1. V3AuC2 (0001) surface (P-3m1): DFT-r2SCAN surface energy 0.81 J/m²
2. NiPdAl2 (Fm-3m): DFT-r2SCAN shear modulus 64 GPa, Young's modulus 170 GPa
3. FeCoAs (P-62m), compare: mixture: DFT-PBEsol volume in PBEsol 11.89 Å³ per atom, formation energy in PBEsol -0.170 eV per atom, largest moment on an atom in PBEsol 2.10 μB
4. germanium monosulfide (Pmc21): DFT-r2SCAN bulk modulus 18 GPa [observed: GeS (alpha-SnS type, Pnma): bulk modulus = 40.7 GPa]